First-principles data

When diffusion of the C_O-Va_O complex in wurtzite BeO in P63mc, No. 186 (path: the lowest for long-range travel within one plane, charge 0) is calculated with DFT-PBEsol (remark: a rival form or path lies close; not checked against measurements), the migration volume (positive if pressure raises the barrier) is 3.9 Å³, the slope of the migration barrier with tensile biaxial strain in the (001) plane is -103 meV/%, the slope of the migration barrier with tensile strain under uniaxial stress along [100] (minimum over orientations) is -62 meV/% and the slope of the migration barrier with tensile strain under uniaxial stress along [100] (maximum over orientations) is -8 meV/%.

When an adlayer of atomic H on Si-terminated PtSi(011) (axes b < a < c) (1.58 nm² cell) is calculated with RPBE//rev-vdW-DF2 (remark: not checked against measurements), the mean formation energy per adsorbate (0.6 per nm², against H2(g)) is -0.59 eV, the mean formation energy per adsorbate (2.5 per nm², against H2(g)) is -0.60 eV, the mean formation energy per adsorbate (5.1 per nm², against H2(g)) is -0.59 eV, the mean formation energy per adsorbate (7.6 per nm², against H2(g)) is -0.33 eV, the mean formation energy per adsorbate (10.1 per nm², against H2(g)) is -0.20 eV and the mean formation energy per adsorbate (12.7 per nm², against H2(g)) is -0.06 eV.

We ran r2SCAN+rVV10 on epitaxial Ir strained to the in-plane lattice of Cu(110) and found that its biaxial misfit strain (positive if stretched) (against its own fcc (110)) is -7.1 %.

We ran PBEsol on r2SCAN+rVV10 geometries on a substrate-free GeO2 film (tetragonal rutile, P42/mnm) with (110) orientation and 4 layers of cations ((2×1) surface cell of 36 Å², 2 H2O adsorbed per side) (remark: not checked against measurements) and found that its energy relative to the bulk rutile (P42/mnm) phase and free H2O at 0 K is -74.2 meV per cation.

When a silicon–vacancy defect pair (Si_Ga–Va_N) in GaN (spin-polarized, total moment 0 μB at charge state +2 and 1 μB at charge state +1) is calculated with DFT-r2SCAN (remark: the pair isn't bound at some charges; such energies were too low in their lab check), the vertical emission energy if radiative (electron capture at charge +2) is 0.07 eV, the vertical photoionization energy (electron release from charge +1) is 1.29 eV, the vertical emission energy if radiative (hole capture at charge +1) is 1.07 eV and the vertical photoionization energy (hole release from charge +2) is 2.30 eV.

We ran DFT-r2SCAN on Cu2PTi in I41/amd, No. 141 (r²SCAN geometry) and found that its ballistic conductance per area (across the (001) plane) is 0.347 ×10¹⁵ S/m², its ballistic conductance per area (across the (100) plane) is 0.458 ×10¹⁵ S/m², its ballistic conductance per area (across the (110) plane) is 0.489 ×10¹⁵ S/m², its ballistic conductance per area (across the (101) plane) is 0.457 ×10¹⁵ S/m² and its ballistic conductance per area (across the (111) plane) is 0.488 ×10¹⁵ S/m².

When anatase TiO2 co-doped with 1 Pb and 2 Ta on Ti sites per 8 formula units (lowest-energy configuration found, relaxed to zero stress, space group P2, parent anatase axes with a ≤ b, single domain at 0 K and constant strain) is calculated with DFT (LDA) (remark: the same calculation in r2SCAN+rVV10 missed its lab check; functionals disagree on how polar it is; one mode may be slightly unstable), the lowest principal static permittivity is 22.8, the middle principal static permittivity is 39.8 and the highest principal static permittivity is 41.5.

When a neutral V atom interacting with a neutral Re atom in vacuum (lowest electronic state found, relative to the separated-atom limit) is calculated with scalar-relativistic CCSD(T) (remark: not checked against measurements; lacks spin-orbit coupling, which matters here; less sure, as one determinant describes the pair poorly), the interaction energy (1.8 Å apart) is -2.733 eV.

We ran ωB97M(2)//PBE0-D3(BJ) on the gas-phase reaction Zr(OMe)3(OtBu) → Zr(OMe)3 + OtBu (remark: not checked against measurements) and found that its bond dissociation enthalpy at 298 K is 480.8 kJ/mol.

When a surface Hf atom (bonded to 6 O, and to F of the adsorbate; 3.3 Å below the adsorbate-free surface's top heavy atom) beside intact adsorbed BF3 on HfO2 (amorphous, 6.7 surface OH per nm²) (adsorbed at a surface density of 0.84 × 10¹⁴ per cm²) is calculated with HSE06 ΔSCF on r2SCAN+rVV10 geometries (remark: its lab check passed, but had no case like this; one small patch, and a learned potential made the glass; a bond of the surface opens; less sure for a transition metal in a compound), the core-level Hf 4f7/2 binding-energy shift (relative to the substrate's own line) is 0.44 eV.

We ran optB88-vdW//r2SCAN+rVV10 on HfCl4 adsorbed on a full inhibitor layer of trimethylamine (bound by NMe3 → C3H8N* + ½ H2; 3.2 per nm²) on bare Ru(0001) surface (1.57 nm² supercell) (remark: not checked against measurements; it binds more strongly between the inhibitors) and found that its molecular adsorption energy (negative if bound) is -0.61 eV.

When Ag3BO3 in R32 (r2SCAN structure) is calculated with r2SCAN + Boltzmann transport with a constant mean free path (remark: this method missed its lab check; the lattice has imaginary phonons at 295 K in one or more functionals; the bands' parts of the mean Hall coefficient nearly cancel, so unequal scattering could change even its sign), the apparent carrier density from the size of the mean Hall coefficient at 295 K is 0.429 ×10²² cm⁻³ and the Hall mobility at 295 K per nm of mean free path is 1.17 cm²/(V s).

When a single Ru adatom on a 1-ML pseudomorphic Pd overlayer on Cu(100) is calculated with r2SCAN+rVV10 (remark: this method missed its lab check on metal adatoms; the adatom is metastable, as it's lower once it enters or rearranges the surface; the adatom is partly embedded, or the surface buckles under it; the added element's arrangement is assumed), the adsorption energy from the free atom (negative if bound) is -4.191 eV.

When the gas-phase dissociative ionization e⁻ + SiHEt → SiEt + H⁺ + 2 e⁻ is calculated with PBE0-D3(BJ)//ωB97X-D3(BJ) (remark: not checked against measurements), the thermochemical threshold energy at 0 K is 16.72 eV.

We ran r2SCAN+rVV10 on an O atom (bonded to C and Si of the surface) of reacted atomic O (turned into CH3O (with CH3 from the slab, on Si)) on a-SiO2 with CH3 bonded to surface Si at 4.1 groups/nm² (adsorbed at a surface density of 0.69 × 10¹⁴ per cm²) (remark: one small patch, and a learned potential made the glass; other products may be lower) and found that its bond length O-C (to the surface) is 1.42 Å, its bond length O-Si (to the surface) is 1.62 Å and its height above the adsorbate-free surface's top heavy atom is -0.8 Å.

When Si substituting for Cu at the coincidence interface of Al-terminated θ-CuAl2(001) with two sheets of graphene (one solute atom in 1.08 nm², cells matched 3:20 at the surfaces, in-plane twist 15°, graphene strains 3.5% and -0.4%) is calculated with rev-vdW-DF2 (remark: not checked against measurements; an idealized interface, with no sites tried inside the graphene), the segregation energy from a substitutional site in bulk CuAl2 (negative if bound) (most stable site) is -0.06 eV.